Simulation summary

Cs1 Na2 Nb1 O4 (I4̄2m) by HSE06 (remark: doubtful) => hole effective mass mh* harmonically averaged over directions 2.351 mₑ
gallium orthoniobate (Pnc2) by r2SCAN+D3(BJ)-ATM (remark: doubtful) => hole effective mass mh* harmonically averaged over directions 2.118 mₑ
B4 Ga1 P4 Sb1 (I4̄) by r2SCAN => hole effective mass mh* harmonically averaged over directions 0.331 mₑ
ordered Zn₀.₅Cd₀.₅Br₂ (P222₁) by optB88-vdW => hole effective mass mh* harmonically averaged over directions 0.931 mₑ
Bi1 Cu1 S3 Sr1 (Cmcm) by r2SCAN (remark: doubtful) => hole effective mass mh* harmonically averaged over directions 1.937 mₑ
strontium yttrate (Cmcm) by LDA (remark: doubtful) => hole effective mass mh* harmonically averaged over directions 1.388 mₑ
As2 Cd1 Mg1 Rb2 (P4̄m2) by PBEsol => hole effective mass mh* harmonically averaged over directions 0.458 mₑ, isotropic shear modulus μ (Hill approximation) 16.59 GPa, VRH-averaged elastic modulus E 40.87 GPa, elastic constant C11 63.97 GPa, elastic constant C12 9.65 GPa
Ba2 Bi2 Ca1 (P3̄m1) by r2SCAN => hole effective mass mh* harmonically averaged over directions 0.219 mₑ, isotropic shear modulus μ (Hill approximation) 8.11 GPa, VRH-averaged elastic modulus E 22.07 GPa, elastic constant C11 38.73 GPa, elastic constant C12 26.82 GPa, elastic constant C13 16.08 GPa